Calculated properties

1. monoclinic HfO2, carbon-on-oxygen substitution neighboring a niobium-on-hafnium substitution, +2 charge state, spin-1/2, at the O site with 3 Hf neighbors at an average distance of 2.08 Å, near-C1 symmetry: HSE06 combined contribution of all carbon atoms to the net spin magnetisation 0.64 electrons, combined contribution of all hafnium atoms to the net spin magnetisation 0.03 electrons, combined contribution of all niobium atoms to the net spin magnetisation 0.08 electrons, combined contribution of all oxygen atoms to the net spin magnetisation 0.25 electrons
2. 4H-SiC in P6_3mc, carbon-on-silicon antisite neighboring a scandium-on-silicon substitution, 4H crystal, complex on hexagonal (h) and cubic (k) silicon sites, Q = 0, electron spin 1/2, roughly Cs geometry: r2SCAN on HSE06 geometries combined contribution of all carbon atoms to the net spin magnetisation 0.95 electrons, combined contribution of all scandium atoms to the net spin magnetisation 0.01 electrons, combined contribution of all silicon atoms to the net spin magnetisation 0.04 electrons